At the r²SCAN level, hexagonal Ti (P6₃/mmc, #194) (under uniaxial tension along [101̄0], all other stress components relaxed) (remark: in r2SCAN the structure is unstable, or nearly so, even before it's strained; run without spin, though a magnetic state lies lower at the highest stress) shows a d(Ti–Ti) (most elongated Ti–Ti bond, tensile strain ε = 0%) of 2.936 Å, a d(Ti–Ti) (most elongated Ti–Ti bond, tensile strain ε = 1%) of 2.955 Å, a d(Ti–Ti) (most elongated Ti–Ti bond, tensile strain ε = 2.5%) of 2.985 Å, a d(Ti–Ti) (most elongated Ti–Ti bond, tensile strain ε = 5%) of 3.035 Å, a d(Ti–Ti) (most elongated Ti–Ti bond, tensile strain ε = 7.5%) of 3.087 Å and a d(Ti–Ti) (most elongated Ti–Ti bond, tensile strain ε = 10%) of 3.141 Å.